{"compound": "Ti₂CrAl₅", "space_group": "I4/mmm, tetragonal", "method": "DFT (PBE)", "V/N [Å^3/atom]": 15.4}
{"compound": "cubic RbBH4", "space_group": "F-43m", "method": "DFT (PBE)", "net magnetization [μ_B/atom]": 0.00}
{"compound": "Fr₂MnTeO₆", "space_group": "P3̄m1, trigonal", "method": "r2SCAN+U", "highest magnetic moment on any atom [μ_B]": 2.74, "μ_0M_s [T]": 0.00, "E(lowest non-FM order) − E(FM) [meV per magnetic atom]": -7}
{"compound": "BaFeAlO₄", "space_group": "P6₃, hexagonal", "method": "r2SCAN+U", "net magnetization [μ_B/atom]": 0.00}
{"compound": "LaCrSbO₆", "space_group": "C2, monoclinic", "system": "bands: pbesol, kelvin: 600", "method": "PBEsol+DMFT on the frontier bands at 600 K", "single-axis instantaneous local moment (frontier-band DMFT) [μ_B]": 2}
{"compound": "ScHfSi", "space_group": "Pnma, orthorhombic", "method": "DFT (PBE)", "formation energy per atom [eV per atom]": -0.55}
{"compound": "CsLiPtSe₃", "space_group": "P2₁/m, monoclinic", "method": "vdW-DF-cx", "decomposition energy (negative if stable) [meV per atom]": 48}
{"compound": "FeB-type MnB", "space_group": "Pnma", "observed": "saturation moment per atom 0.96 μB", "method": "r2SCAN meta-GGA", "highest magnetic moment on any atom [μ_B]": 2.15, "μ_0M_s [T]": 1.46, "absolute spin polarisation at the Fermi level [%]": 28, "E(lowest non-FM order) − E(FM) [meV per magnetic atom]": 114}
{"compound": "Zr₃TaMoC₅", "space_group": "R3m, rhombohedral", "method": "r2SCAN meta-GGA", "calculated energy band gap [eV]": 0.00}
{"compound": "MnTa₂O₆", "space_group": "P3̄1m, trigonal", "method": "r2SCAN+U", "net magnetization [μ_B/atom]": 0.00}
{"compound": "LiCu3HfSe4", "space_group": "P-43m", "method": "DFT (PBE)", "net magnetization [μ_B/atom]": 0.00}
{"compound": "Na₂ZnAc₂S₅", "space_group": "P3m1, trigonal", "method": "HSE06 hybrid DFT", "calculated minimum direct band gap [eV]": 2.90}
{"compound": "NaSbSe₂", "space_group": "P1̄, triclinic", "method": "r2SCAN meta-GGA", "net magnetization [μ_B/atom]": 0.00}
{"compound": "Mn₃O₅", "space_group": "P2/m, monoclinic", "method": "r2SCAN+U", "formation energy per atom [eV per atom]": -1.87}
{"compound": "LiAl(CO3)2", "space_group": "R-3", "method": "r2SCAN+rVV10", "density [g/cm3]": 3.00, "decomposition energy (negative if stable) [meV per atom]": -65, "crystal binding energy relative to isolated atoms [eV per atom]": 5.93}
{"compound": "RhVO₄", "space_group": "Cmmm, orthorhombic", "method": "r2SCAN meta-GGA", "V/N [Å^3/atom]": 10.0}